Q: What does HSE06 on r²SCAN geometries give for an In atom (bonded to 5 O; 3.69 Å from the defect) at interstitial H (charge +1; as a hydroxyl; nearest metals Zn at 2.5 Å, Zn at 2.6 Å, In at 2.7 Å, Zn at 2.9 Å and Zn at 3.0 Å) in amorphous InGaZnO4 (cooled at 3 K/ps) (remark: such values missed their lab check, which had only other elements; a learned potential made the glass)?
A: The C_Q(¹¹⁵In) is 241 MHz.